DFT results

Compound & System & Theory & Remark & Result \\
\hline
near-interface O vacancy complexed with 2 H atoms at a-Al2O3/β-Ga2O3(-201) & 3.1 Å from interface 1 on the amorphous Al2O3 side & r2SCAN & one site in one model; a lower structure may be missing; its depth differs with its charge; not checked against measurements & energy required to remove 2 H as free atoms, with the charge staying at +2 4.91 eV; binding energy (positive if bound) relative to 2 free H atoms (Fermi level at the CBM of β-Ga2O3) 4.91 eV \\
Si vacancy with added 2 H near the interface of SiO2 on the polar faces of 4H-SiC & 0.7 Å deep in 4H-SiC, interface 1, Si-face (0001) 4H-SiC/SiO2 & HISS & one site in one model; the defect moves or rebonds away from this site; includes a wider rearrangement of the stack; a broken-symmetry spin state; not checked against measurements & energy required to remove 2 H as free atoms, with the charge staying at 0 7.70 eV \\
V_O–2H complex near the interface of a-ZrO2 on a-Al2O3 & 0.1 Å from interface 1 on the amorphous Al2O3 side & HSE06 & one site in one model; not checked against measurements & binding energy of 2 H relative to free atoms (positive = bound), with the Fermi level at the conduction band minimum of amorphous ZrO2 5.46 eV \\
an O vacancy with added 2 H near the interface of amorphous Al2O3 on SnO(001) & 1.1 Å into the amorphous Al2O3 from interface 1 & HISS & one site in one model; not checked against measurements & energy required to remove 2 H as free atoms, with the charge staying at 0 5.61 eV; binding energy relative to 2 free H atoms (positive if bound), Fermi level at the VBM of SnO 5.61 eV; E_b relative to 2 isolated H atoms (E_b > 0 if bound), E_F at midgap of SnO 5.61 eV; energy to remove 2 H atoms to the free-atom limit, Fermi level at the bottom of the SnO conduction band 5.61 eV \\
an O vacancy with added 2 H near the interface of SiO2 on the polar faces of GaN & 1.4 Å into the amorphous SiO2 from interface 2, the N face, (000-1), of GaN against SiO2 & HISS & one site in one model; includes a wider rearrangement of the stack; the passivant doesn't stay bonded at the defect; a nearby site is lower; a lower state of another sort isn't counted; not checked against measurements & binding energy relative to 2 free H atoms (positive if bound), Fermi level at the VBM of GaN 7.28 eV \\
a regular Si-Si bond with added 2 H near the interface of SiO2 on Si0.75Ge0.25(001) strained to Si & 1.5 Å into the Si0.75Ge0.25 from interface 1 & HISS & one site in one model; includes a wider rearrangement of the stack; its depth differs with its charge; not checked against measurements & energy required to remove 2 H as free atoms, with the charge staying at 0 3.96 eV; binding energy relative to 2 free H atoms (positive if bound), Fermi level at the VBM of Si0.75Ge0.25 3.96 eV; E_b relative to 2 isolated H atoms (E_b > 0 if bound), E_F at midgap of Si0.75Ge0.25 3.96 eV; energy to remove 2 H atoms to the free-atom limit, Fermi level at the bottom of the Si0.75Ge0.25 conduction band 3.96 eV \\
an O vacancy with added 2 H near the interface of orthorhombic HfO2(100) on amorphous SiO2 & 0.3 Å into the orthorhombic HfO2 from interface 1 & r2SCAN & one site in one model; includes a wider rearrangement of the stack; not checked against measurements & energy required to remove 2 H as free atoms, with the charge staying at +2 5.02 eV; energy required to remove 2 H as free atoms, with the charge staying at +1 4.96 eV; binding energy (positive if bound) relative to 2 free H atoms (Fermi level at mid-gap of orthorhombic HfO2) 5.02 eV \\
O vacancy with 2 H atoms added near the interface between orthorhombic Hf0.5Zr0.5O2(100) and amorphous Al2O3 & 0.7 Å from interface 1 on the amorphous Al2O3 side & r2SCAN & one site in one model; a lower structure may be missing; the passivant doesn't stay bonded at the defect; not checked against measurements & binding energy (positive if bound) relative to 2 free H atoms (Fermi level at the VBM of orthorhombic Hf0.5Zr0.5O2) 8.29 eV \\